Simulation summary

compound & space group & case & functional & remark & result & measured \\
\hline
Rb2ReCl6 & Fm-3m & (111) surface, 11.5 Å film & DFT (r2SCAN) & not the ground state & VBM depth below vacuum 5.8 eV & - \\
K2CdGeO4 & I-4 & - & DFT-PBEsol & - & C33 42.90 GPa; C44 26.33 GPa; Poisson's ratio (Voigt–Reuss–Hill average) 0.364; longitudinal sound velocity vl (polycrystalline) 4.136 km s⁻¹; polycrystalline transverse sound velocity 1.915 km s⁻¹; Debye temperature ΘD from the average sound velocity 252.0 K & - \\
HgScRbBr6 & P312 & neutral H_i, 27-atom simulation cell & DFT (r2SCAN) & - & maximum host-atom displacement Δr_max 0.954 Å & - \\
PbZn3S4 & P-43m, No. 215 & B substitutional on Zn, 1 in 12 & MACE-MPA-0 (machine-learned potential) & - & substitution energy E_sub 2.3 eV & - \\
A15 W3Si & Pm-3n & - & DFT (r2SCAN) & - & a-axis lattice constant 4.913 Å & a = 4.91 Å (A15) \\
Sc2C & P-3m1 & P substituting for C, 1 in 9 & r2SCAN+D3(BJ) & - & DOS within ~0.4 eV of EF 0.755 states/eV per atom & - \\
Ag3Co5 & Cmmm & - & HISS & - & magnetic moment 1.2 μ_B/atom & - \\
Cu3Y3Sb4 & I-43d & Bi_Sb, sublattice concentration 1/16 & hybrid DFT (HSE06) & - & computed widest gap in the density of states around EF 0.642 eV; computed occupied-unoccupied gap 0.642 eV & - \\